- CsTiCl$_3$ in P6$_3$/mmc, -1.5% (0001) biaxial strain: RPBE (remark: doubtful) largest local magnetic moment (spin contribution) 0.830 μB
- CdNiO2 in R-3m, +1.2% biaxial strain in the (0001) plane: DFT-PBE largest local magnetic moment (spin contribution) 1.508 μB, E$_{strained}$ − E$_{unstrained}$ 1.950 meV atom⁻¹, direction-averaged in-plane stress σ$_{ip}$ (positive for tension) 2.417 GPa